compound; symmetry; case; theory; remark; weakest principal silicon-29 hyperfine coupling [MHz]; ²⁹Si principal hyperfine coupling constant (intermediate in magnitude) [MHz]; ²⁹Si principal hyperfine coupling constant of largest magnitude [MHz]
diamond cubic Si; Fd-3m; Cr on Si's site, charge 0, spin 1, about Td symmetry, nucleus: Si with 4 Si at 2.35 to 2.36 Å, 5.95 Å from the atom with the most spin, mean of 12 alike; DFT-HSE06; "may be spin-contaminated; the isotropic part lacks core polarization"; 3.81; 3.94; 7.20